At the HSE level, the (101) surface of ZnSe in P42/mnm (10.4 Å film) shows an electron affinity of 3.42 eV. In the lab, ZnSe (F-43m) shows an electron affinity of 4.09 eV (300 K).

At the r²SCAN level, the RaSr2S3 (11-20) surface in P-3m1, no. 164 (8.7 Å thin film) shows an electron affinity of 1.55 eV.

According to rev-vdW-DF2, a two-dimensional crystal of InSbO3 in R-3, no. 148 (3-layer) has an electron affinity of 2.63 eV.

According to TASK, a two-dimensional crystal of Sn2S3 has an electron affinity of 4.20 eV.

According to r2SCAN+D3(BJ), a two-dimensional crystal of ZrSnSSe3 in Pm, no. 6 (thickness 1 layer) (remark: doubtful) has an electron affinity of 5.26 eV.

At the r²SCAN level, the CaBi2O4 (110) surface in Fdd2, no. 43 (8.2 Å thin film) shows an electron affinity of 1.92 eV.

According to HSE12, a two-dimensional crystal of BSe in R-3m, no. 166 (2-layer) has an electron affinity of 2.44 eV.

At the r2SCAN+SOC level, the CuBSSe (010) surface in Cc, no. 9 (3.6 Å thin film) shows an electron affinity of 3.78 eV.